* solid Ge2H6S (SMILES [GeH3][S][GeH3]), molecular crystal, space group Pbcn, 8 formula units per primitive cell, hypothetical packing copied from the Si analogue: rev-vdW-DF2 (remark: this method missed its lab check on differences between like compounds; melting and decomposition are ignored; this functional's sublimation energies depend on the pseudopotentials) log10 of the vapor pressure in Pa (-100 °C) -1.7, log10 of the vapor pressure in Pa (-50 °C) 2.0, log10 of the vapor pressure in Pa (0 °C) 4.3, log10 of the vapor pressure in Pa (25 °C) 5.1, sublimation temperature at a vapor pressure of 1 Torr 225 K
* solid Ga2(C7H13N2)2(Me)4 (C7H13N2 has SMILES CC(C)[N-]C1=NCCC1), molecular crystal, space group P21/c, Z = 2 in the primitive cell, hypothetical structure based on the Al analogue: rev-vdW-DF2 (remark: this method missed its lab check on differences between like compounds; melting and decomposition are ignored; this method overstates metal-organics' vapor pressures, on average over tenfold; this functional's sublimation energies depend on the pseudopotentials) log10 of the vapor pressure in Pa (25 °C) -0.7, log10 of the vapor pressure in Pa (75 °C) 2.1, log10 of the vapor pressure in Pa (125 °C) 4.2, sublimation temperature at a vapor pressure of 1 Torr 349 K
* solid Ga2(dmae)2(Me)4, molecular crystal, space group Pna21, hypothetical packing copied from the In analogue: PBE0-D4//rev-vdW-DF2 (remark: the same calculation in rev-vdW-DF2 missed its lab check on differences between like compounds; melting and decomposition are ignored; this method overstates metal-organics' vapor pressures, on average over tenfold) log10 of the vapor pressure in Pa (25 °C) -0.2, log10 of the vapor pressure in Pa (50 °C) 1.2, log10 of the vapor pressure in Pa (100 °C) 3.4, log10 of the vapor pressure in Pa (150 °C) 5.0, sublimation temperature at a vapor pressure of 1 Torr 343 K
* solid In(CH2tBu)2(acac) (CH2tBu has SMILES CC(C)(C)[CH2-]), molecular solid crystallizing in P-1, primitive cell containing 2 formula units: PBE0-D4//rev-vdW-DF2 (remark: the same calculation in rev-vdW-DF2 missed its lab check on differences between like compounds; melting and decomposition are ignored; this method overstates metal-organics' vapor pressures, on average over tenfold) log10 of the vapor pressure in Pa (25 °C) 0.6, log10 of the vapor pressure in Pa (50 °C) 1.9, log10 of the vapor pressure in Pa (100 °C) 4.1, log10 of the vapor pressure in Pa (150 °C) 5.8, sublimation temperature at a vapor pressure of 1 Torr 327 K
* solid Sn(C5H8NS2)(Me)2Cl (C5H8NS2 has SMILES S=C([S-])N1CCCC1), molecular solid crystallizing in P-1, primitive cell containing 2 formula units: r2SCAN+rVV10//rev-vdW-DF2 (remark: the same calculation in rev-vdW-DF2 missed its lab check on differences between like compounds; melting and decomposition are ignored) log10 of the vapor pressure in Pa (25 °C) -4.4, log10 of the vapor pressure in Pa (100 °C) -0.1, log10 of the vapor pressure in Pa (150 °C) 1.9, log10 of the vapor pressure in Pa (200 °C) 3.5, sublimation temperature at a vapor pressure of 1 Torr 429 K
* solid As4O6 (SMILES O1[As]2O[As]3O[As]1O[As](O2)O3), molecular crystal, space group Fd-3m, 2 formula units per primitive cell: r2SCAN-D4//rev-vdW-DF2 (remark: the same calculation in rev-vdW-DF2 missed its lab check on differences between like compounds; melting and decomposition are ignored) log10 of the vapor pressure in Pa (25 °C) -6.6, log10 of the vapor pressure in Pa (175 °C) 0.5, log10 of the vapor pressure in Pa (225 °C) 2.0, log10 of the vapor pressure in Pa (275 °C) 3.1, sublimation temperature at a vapor pressure of 1 Torr 505 K
* solid In(CH2tBu)(acac)(Me) (CH2tBu has SMILES CC(C)(C)[CH2-]), molecular crystal, space group P21/c, 4 formula units per primitive cell: r2SCAN+rVV10//rev-vdW-DF2 (remark: the same calculation in rev-vdW-DF2 missed its lab check on differences between like compounds; melting and decomposition are ignored) log10 of the vapor pressure in Pa (25 °C) -1.9, log10 of the vapor pressure in Pa (75 °C) 0.9, log10 of the vapor pressure in Pa (125 °C) 3.0, sublimation temperature at a vapor pressure of 1 Torr 375 K
* solid CH3GeNO (SMILES O=C=[N][GeH3]), molecular crystal in the Pnma structure, primitive cell containing 4 formula units: r2SCAN+rVV10//rev-vdW-DF2 (remark: the same calculation in rev-vdW-DF2 missed its lab check on differences between like compounds; melting and decomposition are ignored) log10 of the vapor pressure in Pa (-125 °C) -5.1, log10 of the vapor pressure in Pa (-75 °C) -0.1, log10 of the vapor pressure in Pa (-25 °C) 2.9, log10 of the vapor pressure in Pa (25 °C) 4.8, sublimation temperature at a vapor pressure of 1 Torr 233 K
* solid Ti(C8H11)Br3 (C8H11 has SMILES Cc1cc[c-](C)c1C), molecular solid crystallizing in P-1, primitive cell containing 2 formula units: PBE0-D4//rev-vdW-DF2 (remark: the same calculation in rev-vdW-DF2 missed its lab check on differences between like compounds; melting and decomposition are ignored; this method overstates metal-organics' vapor pressures, on average over tenfold) log10 of the vapor pressure in Pa (25 °C) -0.6, log10 of the vapor pressure in Pa (75 °C) 1.8, log10 of the vapor pressure in Pa (125 °C) 3.5, log10 of the vapor pressure in Pa (175 °C) 4.8, sublimation temperature at a vapor pressure of 1 Torr 357 K
* solid Ru(C5H4Me)(CO)2I, molecular solid crystallizing in P-1, primitive cell containing 2 formula units: r2SCAN+rVV10//rev-vdW-DF2 (remark: the same calculation in rev-vdW-DF2 missed its lab check on differences between like compounds; melting and decomposition are ignored) log10 of the vapor pressure in Pa (25 °C) -2.6, log10 of the vapor pressure in Pa (50 °C) -1.2, log10 of the vapor pressure in Pa (100 °C) 1.1, log10 of the vapor pressure in Pa (150 °C) 2.8, sublimation temperature at a vapor pressure of 1 Torr 402 K
* Zr(BH<sub>4</sub>)<sub>4</sub> crystal, molecular crystal, sp. gr. P-43m, Z(primitive) = 1: r2SCAN-D4//rev-vdW-DF2 (remark: the same calculation in rev-vdW-DF2 missed its lab check on differences between like compounds; melting and decomposition are ignored; the crystal has an imaginary mode) log10 of the vapor pressure in Pa (-25 °C) 4.4, log10 of the vapor pressure in Pa (25 °C) 5.9, log10 of the vapor pressure in Pa (75 °C) 6.9, sublimation temperature at a vapor pressure of 1 Torr 197 K
* Re<sub>2</sub>(CO)<sub>10</sub> crystal, molecular solid crystallizing in C2/c, primitive cell containing 2 formula units: PBE0-D4//rev-vdW-DF2 (remark: the same calculation in rev-vdW-DF2 missed its lab check on differences between like compounds; melting and decomposition are ignored; this method overstates metal-organics' vapor pressures, on average over tenfold) log10 of the vapor pressure in Pa (-25 °C) -3.6, log10 of the vapor pressure in Pa (25 °C) -0.2, log10 of the vapor pressure in Pa (75 °C) 2.3, sublimation temperature at a vapor pressure of 1 Torr 345 K